an isolated pair of neutral Se and Mo atoms, lowest electronic state found, relative to the separate atoms by scalar-relativistic CCSD(T) (remark: not checked against measurements) → pair potential V(r) at r = 0.45 Å 3033.6 eV, pair potential V(r) at r = 0.5 Å 2201.1 eV, pair potential V(r) at r = 0.6 Å 1164.5 eV, pair potential V(r) at r = 0.7 Å 670.8 eV, pair potential V(r) at r = 0.8 Å 413.5 eV, pair potential V(r) at r = 0.9 Å 264.2 eV
free pair of neutral hydrogen and chlorine atoms, lowest electronic state found, relative to the separate atoms by scalar-relativistic ωB97M-V (remark: not checked against measurements) → pair potential V(r) at r = 0.25 Å 285.4 eV, pair potential V(r) at r = 0.3 Å 202.3 eV, pair potential V(r) at r = 0.35 Å 147.9 eV, pair potential V(r) at r = 0.4 Å 109.3 eV, pair potential V(r) at r = 0.45 Å 80.86 eV, pair potential V(r) at r = 0.5 Å 59.47 eV
free pair of neutral neon and antimony atoms, lowest electronic state found, relative to the separate atoms by scalar-relativistic MP2 (remark: not checked against measurements) → pair potential V(r) at r = 1.1 Å 56.67 eV, pair potential V(r) at r = 1.2 Å 36.02 eV, pair potential V(r) at r = 1.3 Å 23.35 eV, pair potential V(r) at r = 1.4 Å 15.54 eV, pair potential V(r) at r = 1.5 Å 10.65 eV, pair potential V(r) at r = 1.6 Å 7.566 eV
an isolated pair of neutral Ti and Sr atoms, lowest electronic state found, relative to the separate atoms by scalar-relativistic LDA (remark: not checked against measurements) → pair potential V(r) at r = 0.6 Å 829.4 eV, pair potential V(r) at r = 0.7 Å 505.6 eV, pair potential V(r) at r = 0.8 Å 314.0 eV, pair potential V(r) at r = 0.9 Å 195.5 eV, pair potential V(r) at r = 1 Å 125.7 eV, pair potential V(r) at r = 1.1 Å 81.61 eV